Simulation summary

When SrLaFeRuO6 (space group Pc) is calculated with Meep, on r²SCAN with the gap of HSE06, the extinction ratio of the wire-grid polariser at a wavelength of 365 nm is 6.4 dB and the WGP transmittance at 365 nm is 79 %.
When Tm3InN (space group Pm-3m) is calculated with Meep, on r²SCAN, the extinction ratio of the wire-grid polariser at a wavelength of 365 nm is 24.8 dB and the WGP transmittance at 365 nm is 66 %.
We ran Meep, on r²SCAN on Pr4Co2Sn5 (space group C2/m) (gap: HSE06, wavelength: 365, period: 100, width: 30, height: 150) and found that its extinction ratio of the wire-grid polariser at a wavelength of 365 nm is 30.2 dB and its WGP transmittance at 365 nm is 65 %.
We ran Meep, on PBEsol on A15 V3Si (space group Pm-3n) (gap: HSE06, wavelength: 365, period: 100, width: 30, height: 150) and found that its extinction ratio of the wire-grid polariser at a wavelength of 365 nm is 35.8 dB and its WGP transmittance at 365 nm is 69 %.
We ran Meep, on r²SCAN on Zr3TiN4 (space group R-3m) and found that its extinction ratio of the wire-grid polariser at a wavelength of 365 nm is 3.4 dB and its WGP transmittance at 365 nm is 63 %.
When Er4HgS2 (space group Cmcm) is calculated with Meep, on r²SCAN, the extinction ratio of the wire-grid polariser at a wavelength of 365 nm is 17.5 dB and the WGP transmittance at 365 nm is 64 %.
We ran Meep, on r²SCAN with the gap of HSE06 on In2Ta3Cl9 (space group C2/m) and found that its extinction ratio of the wire-grid polariser at a wavelength of 365 nm is 11.4 dB and its WGP transmittance at 365 nm is 76 %.
When Mn3Pd20P6 (space group Fm-3m) is calculated with Meep, on r²SCAN, the extinction ratio of the wire-grid polariser at a wavelength of 365 nm is 23.6 dB and the WGP transmittance at 365 nm is 65 %.